Computed values

the aqueous oxidation of the Ge-H bond of GeH(SiH3)F-H (a cluster model of SiGe) by HO2⁻ (3 further explicit waters, etchant at 1 mol/L, multistep oxidation) was studied in PBE0-D3(BJ)/SMD//B3LYP-D4 (remark: this method missed its lab check; no saddle was found, so a constrained structure stands in for it), where its activation free energy from the separated reactants to the first transition state (Ge–O bond formation) at 25 °C equals 19.8 kJ/mol.
the surface reaction CCH2OH(ads) + O(ads) → CCHOH(ads) + OH(ads) on Ru(0001) was studied in RPBE//rev-vdW-DF2, where its activation energy relative to the separately adsorbed reactants equals 1.27 eV.
The Cu_Al defect in cubic AlSb in #216 ([defect] = 1×10²⁰ cm⁻³, q = -2, ignoring scattering from mobile carriers) was studied in r2SCAN + T-matrix and Boltzmann transport (remark: this method missed its lab check on dopants that give free carriers; the defect's scattering is probably a little low), where its κ_ph at T = 200 K equals 50.6 W m-1 K-1, its κ_ph at T = 400 K equals 27.7 W m-1 K-1 and its κ_ph at T = 600 K equals 18.8 W m-1 K-1.
The reaction C3H9OSi* + H* → C3H10OSi at a full inhibitor layer of (diethylamino)trimethylsilane (bound by SiMe3(NEt2) + H* → SiC3H9* + C4H11N; 2.8 per nm²) on a-SiO2 with a surface OH coverage of 4.1 per nm² (1.45 nm² supercell) was studied in transition-state theory on optB88-vdW//r2SCAN+rVV10 (remark: r2SCAN+rVV10 missed its lab check on layers' densities and losses; a lower path may exist; an unconfirmed saddle; one patch of a glass that a learned potential made; the loss may only thin the layer; the slab has a lower form; with estimated vibrations), where its log10 of the net rate per site in s⁻¹ at 150 °C, for this reaction in the absence of competing ones equals -6.0, its log10 of the net rate per site in s⁻¹ at 250 °C, for this reaction in the absence of competing ones equals -1.4, its log10 of the net rate per site in s⁻¹ at 350 °C, for this reaction in the absence of competing ones equals 1.2 and its log10 of the net rate per site in s⁻¹ at 450 °C, for this reaction in the absence of competing ones equals 2.9.
ZrO2 in the tetragonal P42/nmc structure with Y replacing 3.12% of the cations and F replacing 1.56% of the anions (zero pressure, one Zr31YO63F SQS) was studied in DFT (r2SCAN) (remark: the same calculation in r2SCAN+rVV10 missed its lab check), where its energy relative to the polar orthorhombic Pca2_1 phase equals 31.7 meV per formula unit.
Within RPBE on rescaled r2SCAN geometries, the H_i defect in cubic AuAl2 in #225 (other low-energy H site, coordination shell 1 Au + 2 Al, distance to nearest ideal Al position 1.56 Å) (remark: not checked against measurements) is found to have an energy relative to the most stable r2SCAN site (H with 1 Au and 2 Al neighbors) excluding zero-point energy of 0.00 eV.
Within ωB97M-V//r2SCAN+rVV10, Mn(EtCp)2 adsorbed on hydroxylated α-Al2O3(0001), with 15.3 bridging OH per nm² (undissociated, 0.73 molecules/nm²) (remark: not checked against measurements) is found to have an E_slab+ads − E_slab − E_ads,free of -1.12 eV.
Within hybrid DFT (HSE06), interstitial H in a-InGaZnO4 at a reduced density of 5.24 g/cm³ (mean over 7 sites with 2 Zn around the site, Fermi level at the conduction band minimum, against ½H2) (remark: a learned potential made the glass; not checked against measurements) is found to have a q = -1 formation energy (hydride-only data for q = -1) of 0.68 eV.
Within hybrid DFT (HSE06), a nearest-neighbor Si_Hf–Cu_i pair in monoclinic HfO2 in #14 (charge-state-specific ground-state geometry) (remark: not checked against measurements) is found to have a relaxation volume ΔV_rel of the +2 charge state, Fermi energy at the valence band edge of 0.0 Å³ and a relaxation volume for q = +2, E_F at the CBM of 0.2 Å³.
Within DFT (r2SCAN), a nearest-neighbor H_i–O_i pair in β-Ga2O3 in #12 (charge -1, C1 but nearly Cs symmetry, local vibrational mode: the 2nd highest of 5, a bend or wag of H across its bond to O) is found to have a kinetic energy distribution (KED) fraction for the H atom in the defect of 0.95.
An O atom (bonded to 1 H at 0.99 Å, 1 Si at 1.67 Å and 1 Ti at 2.19 Å; bonded to the added H; 2.1 Å into the amorphous SiO2 from the electrode's outer plane) at interstitial H (2.3 Å into the amorphous SiO2 from the electrode's outer plane) in a stack of HfO2/SiO2 (both amorphous) between (001)-oriented TiN electrodes with O added at an areal density of 1.7 nm⁻² was studied in r2SCAN ΔSCF (remark: atoms' shifts narrowly missed their lab check; one small model of the interface), where its O 1s chemical shift relative to the same atom in the absence of the defect equals 2.62 eV.
an isolated neutral Zn–Hf atom pair (lowest state found, referenced to the free atoms) was studied in scalar-relativistic ωB97M-V (remark: not checked against measurements; lacks spin-orbit coupling, which matters here), where its pair potential V(r) at r = 1 Å equals 157.1 eV, its pair potential V(r) at r = 1.1 Å equals 99.43 eV, its pair potential V(r) at r = 1.2 Å equals 63.88 eV, its pair potential V(r) at r = 1.3 Å equals 41.70 eV, its pair potential V(r) at r = 1.4 Å equals 27.78 eV and its pair potential V(r) at r = 1.5 Å equals 18.89 eV.
Within r2SCAN+rVV10, initially bare Ge(100), with buckled dimers (p(2×2)), after adsorbing 9.4 Br per nm² (1.28 nm² cell) (remark: a rebuilt layer, which a real surface needn't reach) is found to have a Bader charge state (average net charge) of newly added Br attached to 1 Ge of -0.42 e and a mean Br-Ge bond length for added bromine bonded to 1 Ge of 2.317 Å.
An O atom (bonded to C, and to Cu of the surface; one of 2 alike) of intact adsorbed W(CO)6 on uncovered (111) face of copper (coverage = 1.14/nm2) was studied in RPBE ΔSCF on r2SCAN+rVV10 geometries (remark: its lab check passed, but had no case like this; at best metastable, as a reacted form is lower), where its O 1s core-electron binding energy (CEBE) from E_F on a scale anchored to one measured line equals 531.70 eV.
initially bare MgO(100), after replacing 2.8 O per nm² by 2 F each (1.41 nm² cell) was studied in rev-vdW-DF2//r2SCAN+rVV10 (remark: a rebuilt layer, which a real surface needn't reach), where its vacuum-level shift ΔE_vac from the unmodified surface, with the slab-interior potential as reference equals 0.88 eV.
the CsCl-type RuAl(110) / 4 atomic planes of rock-salt TiN(001) / CsCl-type RuAl(110) junction (stack listed bottom to top, 7:10:7 surface unit cells, maximum strain 0.9%, twist between close-packed rows of successive crystals 9° then 9°) was studied in RPBE (remark: the same calculation in r2SCAN missed its lab check; an idealized interface; a lower structure may exist), where its work of adhesion, TiN and upper RuAl equals 1.53 J m-2.